DFT results

Q: What does r²SCAN give for an O atom (bonded to 2 In and 1 Ga; 3.53 Å from the defect) at an O vacancy (charge +2; the missing O was bonded to 1 In and 2 Ga; nearest metals Ga at 2.4 Å, In at 2.5 Å, Ga at 2.5 Å, In at 3.1 Å and Ga at 3.6 Å) in amorphous indium-gallium oxide (1:2 In:Ga) (remark: not checked against measurements; a learned potential made the glass; includes a lasting rearrangement of the glass; without the cell's charged background, about 0.2 eV higher per unit of positive charge; with the core hole its sign may differ)?
A: The initial-state chemical shift of the O 1s binding energy from its mean in the defect-free film is 0.14 eV and the initial-state chemical shift of the O 1s XPS binding energy from the same atom's defect-free value is 0.24 eV.

Task: estimate the r²SCAN result for an O atom (bonded to 1 In and 3 Ga; 2.90 Å from the defect) at interstitial H (charge +1; as a hydroxyl; nearest metals Ga at 2.4 Å, In at 2.6 Å, Ga at 2.6 Å, In at 2.9 Å and In at 2.9 Å) in amorphous In-Ga-Zn-O (In:Ga:Zn = 3:1:1) (remark: not checked against measurements; a learned potential made the glass; without the cell's charged background, about 0.2 eV higher per unit of positive charge; with the core hole its sign may differ).
Answer: initial-state chemical shift of the O 1s binding energy from its mean in the defect-free film 0.03 eV and initial-state chemical shift of the O 1s XPS binding energy from the same atom's defect-free value 0.17 eV

Q: What does r²SCAN give for an O atom (bonded to 2 In and 2 Zn; 2.86 Å from the defect) at an O vacancy (charge 0; the missing O was bonded to 4 Zn; nearest metals Zn at 1.6 Å, Zn at 1.7 Å, Zn at 1.8 Å, Zn at 2.5 Å and In at 3.0 Å) in amorphous In-Zn oxide (In:Zn = 1:5) (remark: not checked against measurements; a learned potential made the glass; it may ionize in a larger cell; with the core hole its sign may differ)?
A: The initial-state chemical shift of the O 1s binding energy from its mean in the defect-free film is 0.80 eV and the initial-state chemical shift of the O 1s XPS binding energy from the same atom's defect-free value is 0.23 eV.

Q: What does r²SCAN give for an O atom (bonded to 3 In and 1 Ga; 2.95 Å from the defect) at an O vacancy holding one H (charge +1; as H on metal; the missing O was bonded to 1 In and 2 Ga; nearest metals Ga at 1.9 Å, Ga at 2.5 Å, In at 2.6 Å, In at 2.9 Å and Ga at 3.6 Å) in amorphous indium-gallium oxide (2:1 In:Ga) (remark: not checked against measurements; a learned potential made the glass; without the cell's charged background, about 0.2 eV higher per unit of positive charge; with the core hole its sign may differ)?
A: The initial-state chemical shift of the O 1s binding energy from its mean in the defect-free film is 0.54 eV and the initial-state chemical shift of the O 1s XPS binding energy from the same atom's defect-free value is -0.06 eV.